Calculated properties

When orthorhombic Cu3Mn (space group Cmmm, No. 65) (uniaxially strained by +1.5% along [010], zero transverse strain) is calculated with SevenNet-0 (machine-learned potential) (remark: not the ground state), the E(ε) − E(0) is 1.031 meV per atom and the axial stress under uniaxial loading (tensile positive) is 1.746 GPa.
When cubic HgNa3 (space group Fm-3m, No. 225) (under 4.5 GPa pressure) is calculated with PET-OMat-S (machine-learned potential) (remark: without LO-TO splitting), the highest optical phonon frequency at Γ is 180 cm^-1.
When BaSnO2S (space group P4/mmm) (at 5 GPa) is calculated with r²SCAN, the V/N is 17.1 A^3/atom.
When orthorhombic TiZr2HfO8 (space group Cmmm, No. 65) (-3% (001) biaxial strain) is calculated with GGA-PBE, the lattice parameter along the a axis is 6.608 Å, the cell length b is 6.637 Å, the c is 6.508 Å, the mass per unit volume is 6.246 g cm⁻³, the nearest-neighbor distance averaged over all atoms is 2.004 Å and the shortest Zr–X distance (X in the first shell) is 2.067 Å.
We ran SevenNet-0 (machine-learned potential) on tetragonal MnCuKN2 (space group P-4m2, No. 115) and found that its second-order elastic constant C44 is 3.58 GPa.
When hexagonal MgSiN2 (space group P-6m2, No. 187) is calculated with PBE+D2, the DOS near EF (about ±0.2 eV) is 0.611 states/eV per atom and the mean Fermi speed is 2.050 10⁵ m/s.
We ran GGA-PBEsol on orthorhombic VZrHf2 (space group Imm2, No. 44) (ε_biax = +1% in the (001) plane, all other strains zero) and found that its DOS near EF (about ±0.2 eV) is 1.391 states/eV per atom, its mean Fermi speed is 2.190 10⁵ m/s, its spin polarization near the Fermi level is -35.86 % and its maximum spin magnetic moment on a single atom is 1.967 μB.
We ran GFN1-xTB (tight binding) on Ga3AlN4 (space group P-43m) (+1% uniaxial strain along [111]) and found that its V/N is 12.8 A^3/atom.
When tetragonal SnTiBa2O6 (space group P4/mmm, No. 123) (+0.5% (001) biaxial strain) is calculated with LDA, the conduction-band effective mass is 0.27 m₀.
When monoclinic LiAsI4 (space group C2/m, No. 12) is calculated with HSE06@PBE, the calculated band gap is 2.21 eV.
We ran PBE+D4 on rhombohedral As2Te2S (space group R3m, No. 160) and found that its calculated band gap is 0.35 eV.
When trigonal ZnSiN2 (space group P3m1, No. 156) is calculated with GGA-PBEsol, the conduction-band effective mass is 0.23 m₀.
We ran GGA-PBEsol on monoclinic ordered CdSe0.25Te0.75 (space group Cm, No. 8) (Cm-type order, 46% pairs of dissimilar atoms) and found that its energy relative to the Cm ordering with 42% unlike pairs is -2.284 meV per atom.
We ran GGA-PBE on trigonal ZnGeN2 (space group P3m1, No. 156) (uniaxially strained by +2.4% along [11-20], zero transverse strain) (remark: doubtful: the gap is so narrow that the bands may be crossed or inverted) and found that its calculated band gap is 0.02 eV. In the lab, ZnGeN2 (Pna21) shows a band gap of 3.4 eV (vapor-liquid-solid grown, photoluminescence).
When tetragonal NiW (space group P4/mmm, No. 123) (-3.6% (001) biaxial strain) is calculated with GGA-PBE, the mean Fermi speed is 3.946 10⁵ m/s, the E(ε) − E(0) is 40.67 meV per atom and the ⟨σ∥⟩ (tension positive) is -13.79 GPa.
When In2GaAl3N6 (space group Cm) (+0.75% biaxial strain in the (001) plane) is calculated with HSE06@PBE, the calculated smallest valence-to-conduction band gap at the same k-point is 2.524 eV.